fluorinated monoclinic HfO2(-111) with 18.3 × 10¹⁴ F atoms/cm², recoil ejection of O from the surface, kick along the outward normal to the O atom, which has 4 O-Hf bonds to the surface and lies 2.94 Å below the highest atom, 1.31 nm² cell at 0 K, one trajectory after a recoil of 18.95 eV by r²SCAN molecular dynamics → rise of the O (at 48.35 fs) 3.51 Å, rise of the O (at 66.13 fs) 4.01 Å, rise of the O (at 89.08 fs) 4.51 Å, rise of the O (at 115.1 fs) 5.01 Å, rise of the O (at 142.24 fs) 5.52 Å
initially bare Cu(111), then modified (added O: 1.5 per nm²), recoil ejection of O from the surface, kick along the outward normal to the O atom, which has 3 O-Cu bonds to the surface and is outermost, 0.66 nm² cell at 0 K, one trajectory after a recoil of 5.02 eV by r²SCAN molecular dynamics (remark: may be off, as the trajectory didn't conserve energy well) → rise of the O (at 7.23 fs) 0.53 Å, rise of the O (at 16.52 fs) 1.06 Å, rise of the O (at 30.03 fs) 1.58 Å, rise of the O (at 47.73 fs) 2.06 Å, rise of the O (at 71.73 fs) 2.50 Å
bare bixbyite In2O3(111), recoil ejection of O from the surface, kick along the outward normal to the O atom, which has 4 O-In bonds to the surface and lies 1.36 Å below the highest atom, 1.78 nm² cell at 0 K, one trajectory after a recoil of 7.58 eV by r²SCAN molecular dynamics → rise of the O (at 64.09 fs) 3.54 Å, rise of the O (at 81.71 fs) 4.00 Å